Computed values

compound & method & internal O-Si bond length of the adsorbate [Å] & internal Si-Cl bond length of the adsorbate [Å] \\
\hline
SiClOC(CH3)(CHC(CH3)(O)) adsorbed on Si-terminated NiSi2(111) & rev-vdW-DF2 & 1.64 & 2.08 \\